Q: What does r2SCAN+rVV10 give for tungsten disulfide in P6_3/mmc, No. 194 (2H, (10-10)[-12-10] shear, all other stress components relaxed)?
A: The gap between the layers (at 0% shear strain) is 3.117 Å, the gap between the layers (at 1.4% shear strain) is 3.118 Å, the gap between the layers (at 3.5% shear strain) is 3.117 Å, the gap between the layers (at 7% shear strain) is 3.115 Å and the gap between the layers (at 10.5% shear strain) is 3.110 Å.

Q: What does r2SCAN+rVV10 give for MoS2 in P63/mmc (2H polytype, in shear on (0001) along [2-1-10], other stresses relaxed)?
A: The gap between the layers (at 7.9% shear strain) is 3.168 Å, the gap between the layers (at 8.8% shear strain) is 3.179 Å and the gap between the layers (at 10.5% shear strain) is 3.197 Å.